First-principles data

| compound | space group | case | method | remark | result | measured |
|---|---|---|---|---|---|---|
| Ca2Zn2S3Se | Pm | - | DFT (PBEsol) | - | electron effective mass 0.37 m₀ | - |
| HfO2 | C2/m | - | r2SCAN+D3(BJ)-ATM | - | computed band gap E_g 5.06 eV | HfO2 (monoclinic, P21/c): band gap = 5.7 eV |
| AgNi7 | Fm-3m | - | DFT (PBEsol) | - | bulk elastic modulus 208 GPa | - |
| YGaAl3N5 | Imm2 | +1.5% biaxial strain in the (100) plane | DFT (PBEsol) | without LO-TO splitting | highest Γ-point phonon frequency 757 cm^-1 | - |
| MoZn3Ga3 | R-3m | - | PET-MAD-S 1.6 (machine-learned potential) | - | lowest Γ-point phonon frequency excluding acoustic modes (imaginary reported as negative) 70.98 cm^-1 | - |
| Nb5Ti | C2/m | - | hybrid DFT (HSE06) | - | bulk elastic modulus 170 GPa | - |
| AgPd2Zr | I4/mmm | - | DFT (LDA) | - | density of states N(E) averaged over approximately E_F ± 0.2 eV 0.373 states/eV per atom; average Fermi velocity 5.430 10⁵ m/s | - |
| TiCu2Ag2Se4 | I-42m | - | DFT (PBEsol) | - | elastic Debye temperature θ_D 231.1 K | - |
| Mo4ZnC2P | P-6m2 | - | DFT (r2SCAN) | - | mass density 8.069 g/cm³; ⟨d_NN⟩ 2.247 Å; a-axis length 3.117 Å; c 12.33 Å; mean Mo-site bond distance (CN = 3) 2.132 Å | - |
| IrV2C | R3m | - | PET-OMat-S (machine-learned potential) | - | volume 11.6 Å³/atom | - |
| TiAuAgCs2S4 | C222 | - | DFT (PBEsol) | - | electron effective mass 0.60 m₀ | - |
| AlFe3V2 | P4/mmm | - | PET-OMat-S (machine-learned potential) | - | E_form -0.29 eV per atom | - |
| Sn2Ge3S2Te3 | Cm | - | DFT (PBEsol) | - | E_form -0.22 eV per atom | - |
| LaHBrI | R3m | on the lattice of LaFBrI | rVV10 | - | lowest Γ-point phonon frequency excluding acoustic modes (imaginary reported as negative) 75.74 cm^-1 | - |
| Zn2HgMg2Se5 | R3m | - | PET-OMat-S (machine-learned potential) | - | volume 26.3 Å³/atom | - |
| ZnCu2Ti | F-43m | - | HISS | - | computed band gap E_g 0.00 eV | - |
| CuK4CsO2S | P4/mmm | - | hybrid DFT (HSE06) | - | mass density 2.695 g/cm³; ⟨d_NN⟩ 2.496 Å; a-axis length 5.245 Å; c 9.337 Å; mean Cs-site bond distance (CN = 2) 2.880 Å | - |
| Hf2SiB6 | P6/mmm | - | hybrid DFT (HSE06) | - | volume 9.7 Å³/atom | - |
| Zn2SbBr | I-42d | - | DFT (PBEsol) | without LO-TO splitting | highest Γ-point phonon frequency 241 cm^-1 | - |
| Zr2CAs | P63/mmc | on the lattice of Ti2CAs | HISS | - | density of states N(E) averaged over approximately E_F ± 0.2 eV 0.413 states/eV per atom | - |
| Pd2InGa | P4/mmm | - | vdW-DF-cx | - | E_form -0.53 eV per atom | - |
| Ti3N2 | R3m | - | PET-MAD-S 1.6 (machine-learned potential) | - | E_form -1.65 eV per atom | - |
| Hg2SiSe2S2 | P1 | - | LMBJ | - | direction-averaged hole mass m_h (harmonic mean) 1.054 m₀ | - |
| CuCo3W2 | R-3m | - | DFT (PBEsol) | - | volume 11.8 Å³/atom | - |